Computed values

aqueous [PtCl(H2O)3]⁺, square planar, singlet
functional: B3LYP-D4/C-PCM with no outer waters
d(Pt–Cl): 2.290 angstrom
shortest Pt–O_w bond distance: 2.044 angstrom
largest Pt–O_w bond distance: 2.101 angstrom